oxygen interstitial defect in amorphous In-Ga-Zn oxide of metal composition In:Ga:Zn = 3:1:1, at a site where it rests at charge 0 as a peroxide ion, with O bonded to In at 2.26 Å, In at 2.29 Å, In at 2.31 Å, and O bonded to In at 2.27 Å, In at 2.28 Å, Fermi level at the conduction band minimum, against ½O2 | HISS (remark: a learned potential made the glass; not checked against measurements, and a related check on crystals missed; one site in one model) | charged-state formation energy (q = 0): 0.52 eV | charged-state formation energy (q = -2): -0.58 eV
Al(acac)I adsorbed on Al-terminated θ-CuAl2(001), acac: acetylacetonate | r2SCAN+rVV10//rev-vdW-DF2 (remark: the same calculation in rev-vdW-DF2 missed its lab check; the surface itself rearranges) | formation energy with Al(s), CH4(g), H2O(g), HI(g) and H2(g) as reference species: 1.16 eV
cyclo[C(CH2CH3)(SiH2)CHCHCHCH]/CsCl-type RuSi(110) (Ru/Si termination) | rev-vdW-DF2 (remark: this method missed its lab check) | E_form (ref. CH4(g), SiH4(g), H2(g)): 4.91 eV
intact O2 molecule in the interstitial space of amorphous In–Ga–Zn oxide (In/Ga/Zn = 5/1/3), mean over sites beside voids, Fermi level at the conduction band minimum, against O2 gas | r2SCAN (remark: a learned potential made the glass; not checked against measurements, and a related check on crystals missed; without dispersion) | charged-state formation energy (q = 0): 0.66 eV | charged-state formation energy (q = -1): 0.36 eV | charged-state formation energy (q = -2): 0.47 eV
a-In-Zn-O (In:Zn = 1:1) containing an F_i defect, at a site where it rests at charge -1 as a fluoride ion, with F bonded to Zn at 2.04 Å, In at 2.10 Å, Zn at 2.11 Å, Fermi level at the conduction band minimum, against ½F2 | HSE06 (relaxed in HSE06) (remark: a learned potential made the glass; not checked against measurements; one site in one model) | charged-state formation energy (q = -1): -3.22 eV
a-In-Ga-O (In:Ga = 2:1) containing an F_i defect, at a site where it rests at charge -1 as a fluoride ion, with F bonded to Ga at 1.87 Å, In at 2.24 Å, Fermi level at the conduction band minimum, against ½F2 | DD-PBE0 (remark: a learned potential made the glass; not checked against measurements; one site in one model) | charged-state formation energy (q = -1): -3.17 eV
CH3NH adsorbed on Co(0001) | rev-vdW-DF2 (remark: this method missed its lab check) | E_form (ref. CH4(g), NH3(g), H2(g)): 0.47 eV
a-Ga-Zn-O (Ga:Zn = 2:1) containing an F_i defect, at a site where it rests at charge -1 as a fluoride ion, with F bonded to Ga at 1.87 Å, Fermi level at the conduction band minimum, against ½F2 | DD-PBE0 (remark: a learned potential made the glass; not checked against measurements; one site in one model) | charged-state formation energy (q = -1): -4.25 eV
interstitial oxygen near the interface of SiO2 on Si3N4, 2.4 Å into the amorphous Si3N4 from interface 1, bonded to 2 Si at charge 0, bonded to 2 Si at charge -2, Fermi level at the VBM of amorphous Si3N4, against O2 molecules | HSE06 (remark: one site in one model; not checked against measurements) | ΔH_f (q = 0): -1.77 eV | ΔH_f (q = -1): 0.60 eV | ΔH_f (q = -2): 2.08 eV
Ti(CH3CH(CH3)OH)N adsorbed on N/Ti-terminated TiN(100) | r2SCAN+rVV10//rev-vdW-DF2 (remark: the same calculation in rev-vdW-DF2 missed its lab check) | formation energy with Ti(s), CH4(g), H2O(g), NH3(g) and H2(g) as reference species: 2.07 eV
CH3NHCH2 on the (111) surface of iridium | optB88-vdW//rev-vdW-DF2 (remark: the same calculation in rev-vdW-DF2 missed its lab check) | E_form (ref. CH4(g), NH3(g), H2(g)): 0.57 eV
CHCHO on the (10-15) surface of ruthenium | optB88-vdW//rev-vdW-DF2 (remark: the same calculation in rev-vdW-DF2 missed its lab check) | E_form (ref. CH4(g), H2O(g), H2(g)): 1.50 eV